rSCAN predicts that beta-carborundum (+2.4% strain applied along the [001] axis) has a strain energy Es of 6.544 meV/atom and a tension-positive uniaxial stress of 8.676 GPa.
DFT (PBEsol) gives WMoO6 (P4/nmm) (-0.5% biaxial strain in the (110) plane) a strain energy Es of 0.616 meV/atom and an average of the two in-plane principal stresses (tension taken as positive) of -2.001 GPa.
DFT (PBE) gives GaAl (R-3m) (-3% biaxial strain in the (10-10) plane) (remark: doubtful) a strain energy Es of 4.300 meV/atom.
DFT (PBEsol) gives a nanosheet of Mo2SSe3 (uniaxial ε = +0.8% along the shortest lattice translation) a strain energy Es of 0.624 meV/atom and a uniaxial membrane stress (negative in compression) of 0.917 N/m.
DFT (PBE) gives Al4PAs2Sb (Pmm2, #25) (+0.8% strain applied along the [100] axis) a strain energy Es of 0.471 meV/atom and a tension-positive uniaxial stress of 0.789 GPa.
rigid-ion Morse (force field) predicts that MgZn3O4 (P3m1) (+0.8% biaxial strain in the (0001) plane) has a strain energy Es of 0.753 meV/atom and an average of the two in-plane principal stresses (tension taken as positive) of 1.262 GPa.
PET-OMat-S (machine-learned potential) predicts that NiCoGeSi (P21, #4) (-1.2% strain applied along the [100] axis) has a strain energy Es of 0.918 meV/atom and a tension-positive uniaxial stress of -2.084 GPa.
PET-MAD-S 1.6 (machine-learned potential) gives defect chalcopyrite mercury selenogallate (biaxially strained by -1% in the (001) plane) a strain energy Es of 0.748 meV/atom and an average of the two in-plane principal stresses (tension taken as positive) of -0.460 GPa.
rev-vdW-DF2 predicts that SnBr4 (P21/c) (+2.25% shear strain between [010] and [001]) has a strain energy Es of 0.264 meV/atom and a shear stress of 0.102 GPa.
GFN1-xTB (tight binding) gives B4As3Sb (Cm, #8) (biaxially strained by -1% in the (001) plane) a strain energy Es of 2.881 meV/atom and an average of the two in-plane principal stresses (tension taken as positive) of -3.408 GPa.
MACE-MPA-0 (machine-learned potential) gives Pb3CuZr5 (P63/mcm, #193) (biaxially strained by +1% in the (0001) plane) a strain energy Es of 3.479 meV/atom and an average of the two in-plane principal stresses (tension taken as positive) of 2.467 GPa.
DFT (PBEsol) predicts that Al8AsP3Sb4 (R3m, #160) (+1% strain applied along the [11-20] axis) has a strain energy Es of 0.683 meV/atom and a tension-positive uniaxial stress of 0.896 GPa.
PBE+D4 predicts that a nanosheet of gallium(II) telluride (GaTe) (strained +1.5% along both in-plane axes) has a strain energy Es of 2.761 meV/atom and an avg. in-plane σ2D (tension > 0) of 1.060 N/m.
SevenNet-0 (machine-learned potential) predicts that a nanosheet of VWS4 (strained +2.4% along both in-plane axes) has a strain energy Es of 14.86 meV/atom and an avg. in-plane σ2D (tension > 0) of 3.224 N/m.
SevenNet-l3i5 (machine-learned potential) gives PdAu (R-3m) (+2.25% biaxial strain in the (0001) plane, other dimensions held) a strain energy Es of 15.66 meV/atom and an average of the two in-plane principal stresses (tension taken as positive) of 6.246 GPa.
MACE-MPA-0 (machine-learned potential) gives Hg3CdSe2Te2 (Pm, #6) ((001) in-plane biaxial strain of -3.6%, no out-of-plane cell relaxation) a strain energy Es of 25.25 meV/atom and an average of the two in-plane principal stresses (tension taken as positive) of -3.538 GPa.
PET-MAD-S 1.6 (machine-learned potential) gives Ga3PAs2 (P63mc) (+0.8% biaxial strain in the (10-10) plane) a strain energy Es of 1.424 meV/atom and an average of the two in-plane principal stresses (tension taken as positive) of 1.228 GPa.
PET-OMat-S (machine-learned potential) gives In8CuAg3 (C222, #21) (-0.8% strain applied along the [100] axis) a strain energy Es of 0.141 meV/atom and a tension-positive uniaxial stress of -0.242 GPa.
DFT (PBE) gives SnSi5C6 (R3) (-0.75% uniaxial strain along [1-100]) a strain energy Es of 0.879 meV/atom and a tension-positive uniaxial stress of -3.108 GPa.
rev-vdW-DF2 predicts that SnGe4SSe4 (C2/m) (+1.5% biaxial strain in the (001) plane) has a strain energy Es of 3.616 meV/atom and an average of the two in-plane principal stresses (tension taken as positive) of 1.647 GPa.
MACE-MPA-0 (machine-learned potential) predicts that MoWTa (Fmm2, #42) (biaxially strained by -1.5% in the (001) plane) has a strain energy Es of 11.39 meV/atom and an average of the two in-plane principal stresses (tension taken as positive) of -7.461 GPa.
DFT (PBE) predicts that Lu2Y2La2O9 (P3m1, #156) (-1.2% strain applied along the [0001] axis) has a strain energy Es of 0.720 meV/atom and a tension-positive uniaxial stress of -1.324 GPa.
SevenNet-l3i5 (machine-learned potential) predicts that Mn2ZnTe4 (Fd-3m, #227) (biaxially strained by +0.8% in the (110) plane) has a strain energy Es of 0.921 meV/atom and an average of the two in-plane principal stresses (tension taken as positive) of 0.667 GPa.
DFT (PBEsol) predicts that ZnCdMg6O8 (P2/m, #10) (biaxially strained by +1% in the (010) plane) has a strain energy Es of 1.780 meV/atom and an average of the two in-plane principal stresses (tension taken as positive) of 3.267 GPa.
rev-vdW-DF2 predicts that Sn2SeTe (Amm2, #38) ((001) in-plane biaxial strain of +3%, no out-of-plane cell relaxation) has a strain energy Es of 17.28 meV/atom and an average of the two in-plane principal stresses (tension taken as positive) of 3.007 GPa.
DFT (PBEsol) gives caesium hexachlorogermanate (Cs2GeCl6) (Fm-3m, #225) (biaxially strained by -1.5% in the (001) plane) a strain energy Es of 1.018 meV/atom and an average of the two in-plane principal stresses (tension taken as positive) of -0.307 GPa.
CHGNet 0.3.0 (machine-learned potential) gives Si2GeO6 (C2, #5) (biaxially strained by -2% in the (001) plane) a strain energy Es of 2.201 meV/atom and an average of the two in-plane principal stresses (tension taken as positive) of -1.298 GPa.
rigid-ion Morse (force field) predicts that strontium tin oxide (SrSnO3) (P4/mbm, #127) ((001) in-plane biaxial strain of -2.25%, no out-of-plane cell relaxation) has a strain energy Es of 14.96 meV/atom and an average of the two in-plane principal stresses (tension taken as positive) of -8.470 GPa.
PET-OMat-S (machine-learned potential) gives Pd2LaP2 (I4/mmm, #139) (biaxially strained by +3.6% in the (001) plane) a strain energy Es of 18.27 meV/atom and an average of the two in-plane principal stresses (tension taken as positive) of 4.348 GPa.
PET-MAD-S 1.6 (machine-learned potential) predicts that NiPtSi2 (Pmn21, #31) ((001) in-plane biaxial strain of -3%, no out-of-plane cell relaxation) has a strain energy Es of 31.57 meV/atom and an average of the two in-plane principal stresses (tension taken as positive) of -13.45 GPa.
DFT (r2SCAN) gives ZnHgS2 (Cm, #8) (biaxially strained by -1.5% in the (010) plane) a strain energy Es of 3.368 meV/atom and an average of the two in-plane principal stresses (tension taken as positive) of -1.516 GPa.
r²SCAN+rVV10 gives HgCdSe2 (P-4m2, #115) (biaxially strained by -4.5% in the (001) plane) a strain energy Es of 15.33 meV/atom and an average of the two in-plane principal stresses (tension taken as positive) of -1.913 GPa.